Formula & Space group & Theory & Result & observed \\
\hline
pyrochlore Nd$_{2}$Zr$_{2}$O$_{7}$ & - & LAK & a-axis length 10.800 Å & a = 10.661 Å (pyrochlore) \\
Ti5Ge3 & P63/mcm & r²SCAN0 & μ$_{spin}$(Ti) 0.56 μB & - \\